the 4H-SiC(000-1) slab whose top C atoms each carry one H, after adsorbing 2.0 HCl per nm² (in-plane supercell area: 0.98 nm2) was studied in r2SCAN+rVV10 (remark: a rebuilt layer, which a real surface needn't reach; from a provisional projection; on the hexagonally stacked one of this polytype's two terraces), where its H-C ICOHP (avg.), added H attached to 1 C equals -9.04 eV and its ICOBI bond index of the H–C bonds, averaged over added H with C coordination number 1 equals 0.87.